Simulation summary

Formula, Case, Theory, Remark, Quadrupole coupling C_Q of ¹⁷O [MHz]
In₂O₃ (amorphous), "O atom (bonded to 4 In at 2.10 to 2.31 Å) (the higher in coupling of 2 such), defect-free quenched configuration #5", LAK on r2SCAN geometries, such values missed their lab check; a learned potential made the glass, 3.21
a-In-Zn-O (cation ratio In:Zn = 1:3), "O atom (bonded to 1 In and 2 Zn; 1.62 Å from the defect) at interstitial H (charge -1; as a hydroxyl; nearest metals Zn at 2.3 Å, Zn at 2.4 Å, Zn at 2.4 Å, In at 2.7 Å and Zn at 2.8 Å)", LAK on r2SCAN geometries, "such values missed their lab check; a learned potential made the glass; it may ionize in a larger cell; metals trap two of the electrons, and in HSE06 such forms are almost never as stable as charge +1; includes a lasting rearrangement of the glass", 2.57